A random mixed crystal of CuAl₀.₈₇₅In₀.₁₂₅Se₂ [I4̄2d, no. 122] was studied in DFT (r2SCAN), where its enthalpy of mixing equals 3.4 meV/atom, its ΔH_mix/[x(1 − x)] equals 0.126 eV per shared site, its crystal density equals 4.90 g/cm3 and its relative volume deviation from Vegard's law equals 0.0 %.
Within r2SCAN+rVV10, a random alloy of Hf0.481Zr0.519Se2 [P-3m1] is found to have an enthalpy of mixing of 0.4 meV/atom, a ΔH_mix/[x(1 − x)] of 0.005 eV per shared site, a crystal density of 6.34 g/cm3 and a relative volume deviation from Vegard's law of 0.0 %.
Within DFT (r2SCAN), a random mixed crystal of Ta₁.₈₇₅Ru₁.₁₂₅N₅ [Cmcm, no. 63] (remark: One of its two starts of the spins gave no result, and may have been far lower, so its energies are only upper limits) is found to have an enthalpy of mixing of 110.3 meV/atom, a ΔH_mix/[x(1 − x)] of 1.255 eV per shared site, a crystal density of 8.71 g/cm3 and a relative volume deviation from Vegard's law of 0.5 %.
Within DFT (r2SCAN), a random alloy of Ge0.889Sn0.111 [Fd-3m] is found to have an enthalpy of mixing of 25.3 meV/atom, a ΔH_mix/[x(1 − x)] of 0.256 eV per shared site, a crystal density of 5.36 g/cm3 and a relative volume deviation from Vegard's law of 0.3 %.
A random mixed crystal of LuNb₀.₂₅Ta₀.₇₅O₄ [C2/c, no. 15] was studied in DFT (r2SCAN), where its enthalpy of mixing equals 0.2 meV/atom, its ΔH_mix/[x(1 − x)] equals 0.007 eV per shared site, its crystal density equals 9.30 g/cm3 and its relative volume deviation from Vegard's law equals 0.0 %.
A random alloy of Sc0.75V0.25Ni2Sn [Fm-3m] was studied in DFT (r2SCAN), where its enthalpy of mixing equals -13.7 meV/atom, its ΔH_mix/[x(1 − x)] equals -0.293 eV per shared site, its net spin magnetization equals 0.00 μB/atom, its crystal density equals 8.00 g/cm3 and its relative volume deviation from Vegard's law equals 0.2 %.
A random mixed crystal of Nb₀.₅Au₀.₅ [Im3̄m, no. 229] was studied in DFT (r2SCAN) (remark: The cell didn't keep the structure that is given, since its atoms lie 0.33 Å (rms) from their sites and it was strained by 9%, so its values are those of a distorted form), where its enthalpy of mixing equals -45.9 meV/atom, its ΔH_mix/[x(1 − x)] equals -0.183 eV per shared site, its crystal density equals 13.6 g/cm3 and its relative volume deviation from Vegard's law equals 0.6 %.
Within DFT (r2SCAN), a random mixed crystal of SiSn (6.7% Sn) [Fd3̄m, no. 227] is found to have an enthalpy of mixing of 38.2 meV/atom, a ΔH_mix/[x(1 − x)] of 0.615 eV per shared site, a crystal density of 2.70 g/cm3 and a relative volume deviation from Vegard's law of -0.2 %.
A random mixed crystal of (Ta₀.₂₅Nb₀.₇₅)₂GaC [P6₃/mmc, no. 194] was studied in DFT (r2SCAN), where its enthalpy of mixing equals -2.3 meV/atom, its ΔH_mix/[x(1 − x)] equals -0.024 eV per shared site, its crystal density equals 8.99 g/cm3 and its relative volume deviation from Vegard's law equals 0.0 %.
Within DFT (r2SCAN), a random alloy of Ru0.5Cr0.5Si [P213] is found to have an enthalpy of mixing of -19.1 meV/atom, a ΔH_mix/[x(1 − x)] of -0.152 eV per shared site, a crystal density of 6.83 g/cm3 and a relative volume deviation from Vegard's law of 0.3 %.
A random mixed crystal of ZnSi₀.₅Ge₀.₅N₂ [Pna2₁, no. 33] was studied in DFT (r2SCAN), where its enthalpy of mixing equals 6.9 meV/atom, its ΔH_mix/[x(1 − x)] equals 0.110 eV per shared site, its crystal density equals 5.53 g/cm3 and its relative volume deviation from Vegard's law equals 0.0 %.
Within DFT (r2SCAN), a random mixed crystal of Ca₀.₂₅Ce₀.₇₅Rh₂ [Fd3̄m, no. 227] is found to have an enthalpy of mixing of -12.0 meV/atom, a ΔH_mix/[x(1 − x)] of -0.192 eV per shared site, a net spin magnetization of 0.16 μB/atom, a crystal density of 9.94 g/cm3 and a relative volume deviation from Vegard's law of -0.1 %.